First-principles data

crystal; space group; experiment; theory; result
Au₉Nb₂V; P-3m1; -; PET-OMat-S (machine-learned potential); "shear modulus (Hill average) 19.77 GPa; Young's modulus (Hill average) 56.73 GPa; highest zone-centre vibration of the computed cell 178.0 cm⁻¹; Poisson's ratio (Hill average) 0.435; longitudinal speed of sound in a polycrystal 3.332 km/s; transverse speed of sound in a polycrystal 1.131 km/s"
Ag₂AsO₆Ta; P-1; -; SevenNet-l3i5 (machine-learned potential); "shear modulus (Hill average) 19.38 GPa; Young's modulus (Hill average) 52.07 GPa; Poisson's ratio (Hill average) 0.344; longitudinal speed of sound in a polycrystal 3.633 km/s; transverse speed of sound in a polycrystal 1.772 km/s; elastic Debye temperature 238.9 K"
CdGdPtGe2; I-4m2; -; SevenNet-l3i5 (machine-learned potential); "shear modulus (Hill average) 16.16 GPa; Young's modulus (Hill average) 45.92 GPa; elastic constant C11 105.9 GPa; elastic constant C12 87.40 GPa; elastic constant C13 86.22 GPa; elastic constant C33 141.6 GPa"
Ag2CO3; P21/m; -; r2SCAN; "shear modulus (Hill average) 17.13 GPa; Young's modulus (Hill average) 47.34 GPa; Poisson's ratio (Hill average) 0.382; longitudinal speed of sound in a polycrystal 3.830 km/s; transverse speed of sound in a polycrystal 1.676 km/s"
AuNiPdTi; I-4m2; -; EAM (force field); "shear modulus (Hill average) 34.56 GPa; Young's modulus (Hill average) 95.62 GPa; elastic constant C11 159.8 GPa; elastic constant C12 126.5 GPa; elastic constant C13 126.0 GPa; elastic constant C33 154.2 GPa"
Cl₆In₂KY; R3; -; PET-OMAD-S (machine-learned potential); "shear modulus (Hill average) 4.13 GPa; Young's modulus (Hill average) 11.39 GPa; elastic constant C11 25.05 GPa; elastic constant C12 20.49 GPa; elastic constant C13 11.78 GPa; elastic constant C33 15.65 GPa"
RbCdP; P63/mmc; -; PBEsol; "shear modulus (Hill average) 20.93 GPa; Young's modulus (Hill average) 51.71 GPa; elastic constant C11 92.88 GPa; elastic constant C12 34.51 GPa; elastic constant C13 9.98 GPa"
Ru₂SiTa; P4/mmm; -; PET-MAD-S 1.6 (machine-learned potential); "shear modulus (Hill average) 91.63 GPa; Young's modulus (Hill average) 241.4 GPa; elastic constant C11 354.4 GPa; elastic constant C12 122.7 GPa; elastic constant C13 162.4 GPa; elastic constant C33 384.2 GPa"
NbB (niobium monoboride); Pnma; NbB (Cmcm): Debye temperature 566 K (calorimetric, traces of Nb3B2, low-temperature specific heat); PET-OMAD-S (machine-learned potential); "shear modulus (Hill average) 165.5 GPa; Young's modulus (Hill average) 399.7 GPa; Poisson's ratio (Hill average) 0.208; longitudinal speed of sound in a polycrystal 7.654 km/s; transverse speed of sound in a polycrystal 4.649 km/s; elastic Debye temperature 682.6 K"
CsLiS; P-6m2; -; PBEsol; "shear modulus (Hill average) 16.13 GPa; Young's modulus (Hill average) 40.23 GPa; elastic constant C11 51.07 GPa; elastic constant C12 18.13 GPa; elastic constant C13 11.74 GPa"
Cs₂Pd₂RbS₄Tl; Cm; -; MACE-MPA-0 (machine-learned potential); "shear modulus (Hill average) 10.08 GPa; Young's modulus (Hill average) 26.30 GPa; highest zone-centre vibration of the computed cell 312.2 cm⁻¹; energy of mixing from CsRbPdS2 and CsTlPdS2 in the Imm2 structure -1.136 meV/atom; Poisson's ratio (Hill average) 0.304; longitudinal speed of sound in a polycrystal 2.666 km/s"
Sr2Pt2Si3Ge3; C2; -; SevenNet-l3i5 (machine-learned potential); "shear modulus (Hill average) 23.59 GPa; Young's modulus (Hill average) 64.84 GPa; highest zone-centre vibration of the computed cell 382.5 cm⁻¹; energy of mixing from SrPtGe3 and SrPtSi3 in the I4mm structure -8.700 meV/atom; Poisson's ratio (Hill average) 0.374; longitudinal speed of sound in a polycrystal 4.050 km/s"
LuO₈Si₂Ta; I-4m2; -; PBEsol; "shear modulus (Hill average) 103.9 GPa; Young's modulus (Hill average) 269.7 GPa; elastic constant C11 418.1 GPa; elastic constant C12 64.07 GPa; elastic constant C13 141.9 GPa"
LaRuGeN; P4/nmm; -; PET-OMat-S (machine-learned potential); "shear modulus (Hill average) 55.52 GPa; Young's modulus (Hill average) 146.0 GPa; elastic constant C11 184.0 GPa; elastic constant C12 74.43 GPa; elastic constant C13 109.7 GPa; elastic constant C33 266.9 GPa"
Ba2CrSbSO5; I4mm; -; SevenNet-0 (machine-learned potential); "shear modulus (Hill average) 59.96 GPa; Young's modulus (Hill average) 153.0 GPa; elastic constant C11 261.8 GPa; elastic constant C12 36.64 GPa; elastic constant C13 59.11 GPa; elastic constant C33 195.6 GPa"
MgCdHg2Te4; Cm; -; PBEsol; "shear modulus (Hill average) 13.06 GPa; Young's modulus (Hill average) 35.34 GPa; Poisson's ratio (Hill average) 0.353; longitudinal speed of sound in a polycrystal 3.001 km/s; transverse speed of sound in a polycrystal 1.431 km/s; elastic Debye temperature 147.8 K"
ordered Mg₀.₂₅Cd₀.₅Hg₀.₂₅S; Amm2; -; PET-OMat-S+D3(BJ) (machine-learned potential); "shear modulus (Hill average) 16.12 GPa; Young's modulus (Hill average) 44.26 GPa; Poisson's ratio (Hill average) 0.373; longitudinal speed of sound in a polycrystal 4.037 km/s; transverse speed of sound in a polycrystal 1.818 km/s; elastic Debye temperature 209.9 K"
Ag₂ScY; P4/mmm; -; PET-MAD-S 1.6 (machine-learned potential); "shear modulus (Hill average) 29.30 GPa; Young's modulus (Hill average) 77.09 GPa; elastic constant C11 93.63 GPa; elastic constant C12 56.20 GPa; elastic constant C13 55.36 GPa; elastic constant C33 107.0 GPa"
ordered Ti₂P₀.₅As₀.₅Bi; P2/m; -; PET-OMat-S (machine-learned potential); "shear modulus (Hill average) 39.10 GPa; Young's modulus (Hill average) 102.6 GPa; Poisson's ratio (Hill average) 0.312; longitudinal speed of sound in a polycrystal 4.371 km/s; transverse speed of sound in a polycrystal 2.285 km/s; elastic Debye temperature 281.2 K"
Hf₃O₈Sn; P-43m; -; PET-OMAD-S (machine-learned potential); "shear modulus (Hill average) 27.99 GPa; Young's modulus (Hill average) 80.57 GPa; elastic constant C11 264.7 GPa; elastic constant C12 199.7 GPa; elastic constant C44 25.32 GPa; Poisson's ratio (Hill average) 0.439"
Co₆GaSi₄Zn; P6/mmm; -; PET-OMat-S (machine-learned potential); "shear modulus (Hill average) 103.2 GPa; Young's modulus (Hill average) 256.1 GPa; elastic constant C11 286.0 GPa; elastic constant C12 89.52 GPa; elastic constant C13 99.17 GPa; elastic constant C33 338.7 GPa"
Ti2Ru2C3; C2/m; -; MACE-MPA-0 (machine-learned potential); "shear modulus (Hill average) 123.7 GPa; Young's modulus (Hill average) 301.3 GPa; Poisson's ratio (Hill average) 0.217; longitudinal speed of sound in a polycrystal 6.846 km/s; transverse speed of sound in a polycrystal 4.113 km/s; elastic Debye temperature 612.2 K"
CuF₂K; R-3m; -; PBEsol; "shear modulus (Hill average) 4.89 GPa; Young's modulus (Hill average) 13.71 GPa; elastic constant C11 22.89 GPa; elastic constant C12 15.44 GPa; elastic constant C13 26.09 GPa"
AsBaBiO₆; P312; -; MACE-MPA-0 (machine-learned potential); "shear modulus (Hill average) 33.26 GPa; Young's modulus (Hill average) 87.73 GPa; elastic constant C11 177.6 GPa; elastic constant C12 94.56 GPa; elastic constant C13 38.05 GPa; elastic constant C33 93.77 GPa"